Simulation summary

According to GGA-PBE, TiSnS4 (I-4m2) (at 4.5 GPa) has a ΔV/V of -7.812 %.
At the GGA-PBE level, L10 PtZn (P4/mmm) (at 12 GPa) shows a ΔV/V of -5.745 %.
According to GGA-PBEsol, PbAl2ZrO6 (P4/mmm) (at 16 GPa) has a ΔV/V of -6.422 %.
At the rev-vdW-DF2 level, WMoSeTe3 (P3m1) (at 2 GPa) shows a ΔV/V of -4.213 %.
According to GGA-PBEsol, C14 TaCr2 (at 10 GPa) has a ΔV/V of -3.498 %.
According to PBE+D3(BJ), MoReS4 (P-6m2) (at 1.5 GPa) has a ΔV/V of -2.624 %.
According to GGA-PBE, Co7GeSi (P3m1) (at 6 GPa) has a ΔV/V of -2.779 %.
According to r²SCAN, Ti3TaNb4Ru8 (P4mm) (at 4 GPa) has a ΔV/V of -1.608 %.
According to r²SCAN, K2ZrMoO6 (P4/mmm) (at 6 GPa) has a ΔV/V of -3.370 %.
At the GGA-PBEsol level, ferroelectric LiNbO3 (R3c) (at 3 GPa) shows a ΔV/V of -2.439 %.
At the PBE+D3(BJ) level, SiGeN2F2 (Cmmm) (at 1.5 GPa) shows a ΔV/V of -1.891 %.
At the GGA-PBE level, ScAgC2 (P4/nmm) (at 4 GPa) shows a ΔV/V of -3.069 %.
According to GGA-PBEsol, Sr2NbZrO6 (P4/mmm) (at 10 GPa) has a ΔV/V of -5.004 %.
At the GGA-PBE level, HfNi2Si2 (I4/mmm) (at 9 GPa) shows a ΔV/V of -4.547 %.
At the GGA-PBEsol level, VNb3N4 (R-3m) (at 5 GPa) shows a ΔV/V of -1.450 %.
At the r²SCAN level, Ti3Nb3C4 (P-3m1) (at 2.5 GPa) shows a ΔV/V of -1.321 %.
At the r²SCAN level, MgScSe2I (I-4m2) (at 1.5 GPa) shows a ΔV/V of -3.288 %.
According to GGA-PBEsol, V2O3 (R-3m) (at 4 GPa) has a ΔV/V of -9.789 %.
At the GGA-PBE level, TiVMoN3 (P3m1) (at 6 GPa) shows a ΔV/V of -1.862 %.
According to GGA-PBEsol, ordered Zr0.75Hf0.25O2 (R-3m) (at 5 GPa) has a ΔV/V of -1.838 %.
According to GGA-PBE, Al2PSb (R3m) (at 1 GPa) has a ΔV/V of -1.561 %.
According to GGA-PBE, Ga2PN (P-4m2) (at 8 GPa) has a ΔV/V of -6.306 %.
According to GGA-PBE, AgNiAsBr (R3m) (at 4.5 GPa) has a ΔV/V of -6.670 %.
At the GGA-PBEsol level, K2NaBiF6 (P4/mmm) (at 3 GPa) shows a ΔV/V of -7.137 %.
At the GGA-PBEsol level, TiSi2C3 (P3m1) (at 10 GPa) shows a ΔV/V of -5.006 %.
At the r²SCAN+D3(BJ) level, AlB3N3As (P3m1) (at 4 GPa) shows a ΔV/V of -6.351 %.
According to GGA-PBE, Ta2NbCo9 (P4/mmm) (at 15 GPa) has a ΔV/V of -5.316 %.
At the r²SCAN level, HfWO5 (I4mm) (at 4 GPa) shows a ΔV/V of -2.868 %.
According to GGA-PBEsol, ordered Ga0.5Al0.5N (R-3m) (at 6 GPa) has a ΔV/V of -2.281 %.
According to GGA-PBEsol, ordered Si2.5Ge0.5C2 (P3m1) (at 4 GPa) has a ΔV/V of -3.706 %.
At the rev-vdW-DF2 level, CaSnCl4 (P4/nmm) (at 2 GPa) shows a ΔV/V of -7.381 %.
At the GGA-PBEsol level, ordered In0.5Al0.5N (R3m) (at 1.5 GPa) shows a ΔV/V of -0.905 %.